Simulation summary

a-Al2O3 with a surface OH coverage of 7.2 per nm², reaction C3H9Si* + H2O → C3H10OSi + H* at a full inhibitor layer of (dimethylamino)trimethylsilane (bound by SiMe3(NMe2) + H* → SiC3H9* + C2H7N; 2.7 per nm²), supercell area of 1.11 nm² by rev-vdW-DF2//r2SCAN+rVV10 (remark: r2SCAN+rVV10 missed its lab check on layers' densities and losses; a higher saddle may lie on the way; a lower path may exist; one patch of a glass that a learned potential made; the slab has a lower form) -> reaction barrier from the adsorbed state 1.67 eV, transition-state energy relative to the separated reactants 0.93 eV
gas-phase reaction AlMeCl2(AsH3) → AlMeCl2 + AsH3 by a collision-limit estimate on ωB97M-V//PBE0-D3(BJ) (remark: not checked against measurements) -> log10 of the upper-bound first-order rate constant (s⁻¹) in the high-pressure limit at 200 °C 12.1, log10 of the upper-bound first-order rate constant (s⁻¹) in the high-pressure limit at 300 °C 12.9
the reaction MoCl4(g) + 6 SiH2Cl2(g) → MoSi2(s) + 4 SiCl4(g) + 6 H2(g) by CCSD(T) with measured sublimation enthalpies and rev-vdW-DF2's formation energy of the solid -> enthalpy of reaction at 298 K -5.75 eV
an adlayer of CH on Si-terminated Mo5Si3(110), 1.01 nm² cell by RPBE//rev-vdW-DF2 (remark: not checked against measurements; at best metastable in rev-vdW-DF2) -> ΔEf per adsorbate at 9.9 nm^-2 vs. CH4(g) and H2(g), mean 1.76 eV, ΔEf per adsorbate at 11.9 nm^-2 vs. CH4(g) and H2(g), mean 2.00 eV
reaction Ni(acac)2* → Ni(acac)* + acac* on Al/Ni-terminated NiAl(110) precovered with 2.4 CH3 per nm², 1.64 nm² cell, acac: acetylacetonate by optB88-vdW//rev-vdW-DF2 (remark: the same calculation in rev-vdW-DF2 missed its lab check on clean surfaces' barriers; only an estimate, as no saddle converged; the clean surface's value is doubtful; it binds differently on the clean surface) -> transition-state energy relative to that on the clean surface, both referenced to the gas phase 0.42 eV
alpha-quartz SiO2 (P3221), Ge on Si's site by r2SCAN meta-GGA -> Q_Bader(Ge), q = 0 2.59 e, Q_Bader(Ge), q = -2 1.44 e
bare TiC(100) surface, recoil ejection of C from the surface, PKA: outermost C with 5 C–Ti bonds to the surface, E_PKA = 9.722 eV, direction: outward normal, cell: 0.75 nm², temperature: 0 K, one trajectory by r2SCAN molecular dynamics -> normal kinetic energy of the C atom at 4.38 fs 8.79 eV, normal kinetic energy of the C atom at 9.17 fs 6.58 eV, normal kinetic energy of the C atom at 13.88 fs 4.57 eV, normal kinetic energy of the C atom at 20.71 fs 3.14 eV, normal kinetic energy of the C atom at 28.97 fs 2.10 eV, normal kinetic energy of the C atom at 37.34 fs 1.44 eV
amorphous In-Ga-O with In:Ga = 3:1, In atom (neighbours O at 2.17, 2.19, 2.22, 2.23, 2.23, 2.41 and 2.44 Å; nearest metal In at 3.26 Å; 2.81 Å from the defect) at interstitial H (charge +1; as a hydroxyl; nearest metals In at 2.7 Å, In at 2.8 Å, In at 2.8 Å, Ga at 3.0 Å and In at 3.2 Å) by LAK on r2SCAN geometries (remark: such values missed their lab check, which had only other elements; a learned potential made the glass; includes a lasting rearrangement of the glass; the sign means little, as η is near 1) -> ¹¹⁵In NMR quadrupolar coupling parameter C_Q -112 MHz, EFG tensor asymmetry 0.91
gas-phase protolysis Pt(MeCp)(CH3)3 + HCOOH → Pt(HCOO)(CH3)3 + MeCpH, MeCpH: 1-methylcyclopentadiene by ωB97M-V//ωB97X-D3(BJ) -> Eckart tunneling coefficient of the highest-lying transition state at 100 °C 4.4, Eckart tunneling coefficient of the highest-lying transition state at 200 °C 2.5, Eckart tunneling coefficient of the highest-lying transition state at 300 °C 1.9, Eckart tunneling coefficient of the highest-lying transition state at 400 °C 1.6
PdNa2H2 (I4/mmm, #139), r2SCAN-optimized geometry by HSE06 hybrid DFT -> ⟨vF⟩ 4.84 ×10⁵ m/s
the reaction TiBr4(g) + 2 SiHCl3(g) + 2 H2(g) → TiSi(s) + SiCl4(g) + 4 HBr(g) + 2 HCl(g) by ωB97M(2) with measured sublimation enthalpies and rev-vdW-DF2's formation energy of the solid (remark: the same calculation in ωB97M-V missed its lab check) -> enthalpy of reaction at 298 K 4.29 eV
low-density amorphous InGaZnO4 (4.75 g/cm³), O atom (bonded to 1 Ga and 2 Zn; 2.71 Å from the defect) at interstitial H (charge -1; as H on metal; nearest metals In at 1.8 Å, Ga at 2.7 Å, Zn at 2.8 Å, Ga at 3.1 Å and In at 3.3 Å) by HSE06 on r2SCAN geometries (remark: such values missed their lab check; a learned potential made the glass; usually not the lowest form at this charge; the sign means little, as η is near 1) -> nuclear quadrupole coupling constant C_Q of ¹⁷O 5.07 MHz